DFT results

LiNaS in P-43m by r2SCANh → calculated band gap 4.31 eV
suredaite (PbS3Sn) by r2SCAN+rVV10 → energy of formation -0.56 eV/atom
Cs2PbCl4 in I4/mmm by DFT-HSE06 → calculated least direct gap 3.44 eV, density 3.61 g/cm³, energy above competing phases 14 meV/atom
LiLu2CuTe4 in P3m1 by DFT-HSE06 → calculated band gap 1.13 eV
EuPbS2 in P4/mmm by r2SCAN+rVV10 → energy of formation -1.58 eV/atom
copper dichromate in P2_1 by r2SCAN+U → volume 13.4 Å³/atom
Cd3Cl3P in Pm-3m by G0W0@r2SCAN → least direct gap by G0W0 from r2SCAN 2.03 eV, excess of the least direct gap over the band gap by G0W0 from r2SCAN 1.08 eV
C3NV4 in Pm-3m by DFT-r2SCAN → density 5.93 g/cm³, energy above competing phases 93 meV/atom, cohesive energy 6.49 eV/atom, states at Fermi level 0.40 per eV per atom